- pristine (010) facet of Pnma NiSi (smallest lattice constant b), surface Ni atom (bonded to 4 Si, and to Cl of the adsorbate; 0.2 Å above the adsorbate-free surface's top heavy atom) beside reacted TaCl5 (split into Cl3Ta (on Ni and Si) and 2 × Cl (on Si)), surface concentration Γ = 0.89 nm⁻²: r2SCAN+rVV10 (remark: the thin slab distorts; the surface is metastable, as it has a lower form; other products may be lower) Ni-Si bond length (min) 2.26 Å, maximum Ni–Si bond length 2.37 Å, surface–adsorbate Ni–Cl bond length 2.40 Å